{"formula": "oxygen interstitial (O_i) in amorphous In-Zn oxide with In:Zn = 2:1", "case": "charge -1, with O bonded to Zn at 1.97 Å, Zn at 2.05 Å, In at 2.17 Å", "xc": "r2SCAN meta-GGA", "remark": "a learned potential made the glass", "net atomic charge of that O from Bader analysis [e]": -0.97}